Li₄MgN₂ (space group R3̄m) / r2SCAN / mass density: 1.766 g cm⁻³ / mean distance to the closest neighbouring atom: 2.026 Å / a: 3.613 Å / lattice parameter c: 19.99 Å / ⟨dNN⟩ (Mg site, 2-fold coordination): 1.964 Å
Sr₃Ca₃GeO₈ (space group C2/m), +1.5% biaxial strain in the (001) plane / vdW-DF-C09 / theoretical lowest direct band-gap energy E_dir: 2.187 eV
NaH3N3C3O3Cl (space group R3m), -2.25% biaxial strain in the (0001) plane / LDA / half-trace of the in-plane stress tensor (compression negative): -1.574 GPa
ordered MgSe₀.₈Te₀.₂ (space group R3m) / AM05 (remark: doubtful: it includes the strain energy of another functional's geometry) / formation energy per atom: -1.10 eV per atom